formula	case	theory	remark	quadrupole coupling C_Q of ⁶⁷Zn [MHz]	field-gradient asymmetry η
amorphous indium zinc oxide with an atomic In:Zn ratio of 1:5	Zn atom (bonded to 4 O at 1.96 to 2.03 Å), defect-free, melt-quenched sample 5	r²SCAN	such values missed their lab check; a learned potential made the glass; the sign means little, as η is near 1	7.2	0.93